{"formula": "wet-etch reaction in which aqueous F⁻ breaks the Si-Si bond of silicon modeled as a Si(OH)3-SiH3 cluster", "case": "3 additional explicit water molecules, 1 M etchant, associative mechanism", "xc": "PBE0-D3(BJ)/SMD//B3LYP-D4", "remark": "this method missed its lab check", "ΔG of the product complex vs. separated reactants (25 °C) [kJ mol⁻¹]": -70.3}
{"formula": "HF2⁻ attack on a Si(OSiH3)3-OH cluster representing SiO2 with Si–O bond rupture in aqueous medium", "case": "3 additional explicit water molecules, 1 M etchant, associative mechanism", "xc": "r²SCAN-D4/SMD//B3LYP-D4", "remark": "this method missed its lab check", "ΔG of the product complex vs. separated reactants (25 °C) [kJ mol⁻¹]": -4.9}